{"compound": "molybdenum tantalum selenide MoTaSe₄", "space_group": "P6̄m2", "method": "rev-vdW-DF2", "density of states within about 0.4 eV of the Fermi level [states/eV per atom]": 0.361}
{"compound": "Al₂Ga₂SiCO₂", "space_group": "P3m1", "system": "superlattice with 1/1 periodicity", "method": "TPSS", "density of states within about 0.4 eV of the Fermi level [states/eV per atom]": 0.254}
{"compound": "yttrium rhodium arsenide YRhAs", "space_group": "I4₁md", "method": "DFT (PBEsol)", "density of states within about 0.4 eV of the Fermi level [states/eV per atom]": 0.507}
{"compound": "BiLa₄SbO₄", "space_group": "P4/nmm", "system": "superlattice with 2/2 periodicity", "method": "DFT (PBEsol)", "remark": "doubtful", "density of states within about 0.4 eV of the Fermi level [states/eV per atom]": 0.175}
{"compound": "PdPtTe₂SeS", "space_group": "Pm", "system": "superlattice with 1/1 periodicity", "method": "DFT (LDA)", "density of states within about 0.4 eV of the Fermi level [states/eV per atom]": 0.371}
{"compound": "NiPt2", "space_group": "Fm-3m", "method": "DFT (PBEsol)", "density of states within about 0.4 eV of the Fermi level [states/eV per atom]": 1.399, "spin polarisation near the Fermi level [%]": -32.09, "largest spin moment on one atom [μB]": 0.884}
{"compound": "La-Th-Ag compound LaThAg₄", "space_group": "P6/mmm", "system": "superlattice with 1/1 periodicity", "method": "DFT (PBEsol)", "density of states within about 0.4 eV of the Fermi level [states/eV per atom]": 0.772, "shear modulus (Hill average) [GPa]": 27.87, "Young's modulus (Hill average) [GPa]": 74.30, "elastic constant C11 [GPa]": 140.6, "elastic constant C12 [GPa]": 80.73, "elastic constant C13 [GPa]": 52.00}
{"compound": "ordered Ta₀.₅Nb₀.₅N", "space_group": "P6̄m2", "method": "DFT (PBEsol)", "density of states within about 0.4 eV of the Fermi level [states/eV per atom]": 0.097}
{"compound": "PtSeTe", "space_group": "P3m1", "method": "DFT (LDA)", "density of states within about 0.4 eV of the Fermi level [states/eV per atom]": 0.338}
{"compound": "niobium molybdenum sulfide NbMoS₄", "space_group": "Cm", "method": "GFN1-xTB (tight binding)", "remark": "doubtful: it relaxed to a cell whose proportions differ from the given one's by over 8%", "density of states within about 0.4 eV of the Fermi level [states/eV per atom]": 0.633}
{"compound": "Pd-Ir-Co-Pt compound PdIrCo₄Pt₂", "space_group": "P2/c", "system": "superlattice with 2/2 periodicity", "method": "DFT (PBE)", "density of states within about 0.4 eV of the Fermi level [states/eV per atom]": 1.136, "spin polarisation near the Fermi level [%]": -53.07, "largest spin moment on one atom [μB]": 1.860}
{"compound": "WMoCo3Ni3", "space_group": "P-6m2", "system": "1 + 1 superlattice", "method": "DFT (r2SCAN)", "density of states within about 0.4 eV of the Fermi level [states/eV per atom]": 0.896}